Q: What does PBEsol give for Sc4BiSe3 in #47?
A: The N(E) within ~0.4 eV of EF is 0.562 states/eV per atom and the total-energy difference E − E(ordered I4/mmm) is -14.80 meV atom⁻¹.

Q: What does PBEsol give for PbBF5 in #31?
A: The strong optical absorption onset E_onset at 10 μm⁻¹ is 5.510 eV, the R at 589 nm is 7.313 %, the index of refraction at 589 nm is 1.741, the absorption index k at 589 nm is 0.000, the index of refraction at 193 nm is 1.989 and the absorption index k at 193 nm is 0.475.

Q: What does r²SCAN give for In4BPAs4 in #44 (remark: doubtful: the gap is so narrow that the bands may be crossed or inverted)?
A: The calculated E_gap is 0.1 eV.

Task: estimate the HSE06 result for Ru3Ir2Ni2 in R-3m (-1% biaxial strain in the (10-10) plane).
Answer: N(E) within ~0.2 eV of EF 0.817 states/eV per atom

Q: What does GW (G₀W₀@r2SCAN) give for Ca2ZrTiO6 in #123?
A: The calculated minimum vertical band gap is 3.950 eV.

Task: estimate the r2SCAN+D3(BJ) result for C10H4F2O2Se in Pnma.
Answer: average electron effective mass 2.59 m0

Task: estimate the r²SCAN result for Ni12AlP3 in #123 (pressurized to 3 GPa).
Answer: calculated E_gap 0.0 eV

Task: estimate the B3LYP result for Be2Mg3Se2Te3 in R3m (-1% biaxial strain in the (0001) plane).
Answer: calculated minimum vertical band gap 2.701 eV

Q: What does rSCAN give for MoPt4S6Se4 in #156?
A: The calculated E_gap is 0.0 eV.

Q: What does HSE06 give for Hf4NbS8Te2 in #156 (uniaxially strained by +2% along [11-20])?
A: The N(E) within ~0.4 eV of EF is 0.249 states/eV per atom.

Q: What does MACE-MPA-0 (machine-learned potential) give for rock-salt tantalum monocarbide ((001) plane strained biaxially by +1.6%)?
A: The E(ε) − E(0) is 14.01 meV atom⁻¹ and the direction-averaged in-plane stress σip (positive for tension) is 12.12 GPa.

Q: What does r²SCAN give for Hf4ZrN4 in I4/m (-1.5% biaxial strain in the (001) plane)?
A: The mean atomic volume is 13 Å3/atom.

Q: What does HSE06+D3(BJ) give for carbon disulphide in #136?
A: The calculated minimum vertical band gap is 3.808 eV.

Q: What does HSE06+D3(BJ) give for arsenic monosulfide in #194 (pressurized to 4.5 GPa)?
A: The calculated E_gap is 0.0 eV.
As measured, AsS (realgar, P21/c) at ambient pressure has an optical gap of 2.4 eV (photoconductivity).

Task: estimate the PBEsol result for SnZrO3 in #38.
Answer: ΔEf -2.5 eV per atom

Task: estimate the r²SCAN result for barium metaniobate in #51 ((001) plane strained biaxially by +1.2%).
Answer: E(ε) − E(0) 3.598 meV atom⁻¹ and direction-averaged in-plane stress σip (positive for tension) 3.631 GPa